Computed values

- 3C-SiC (F-43m), B on Si's site next to a vacancy of Si, 3C polytype, charge -1, spin 1, about Cs symmetry, nucleus: Si with 4 C at 1.84 to 1.90 Å, 1.84 Å from the atom with the most spin: PBEsol on HSE06 geometries (remark: the ground state is unsure; may be spin-contaminated; the isotropic part lacks core polarization) ²⁹Si isotropic hf coupling (Axx + Ayy + Azz)/3 10.6 MHz, b(²⁹Si) (A∥ = a + 2b) 0.02 MHz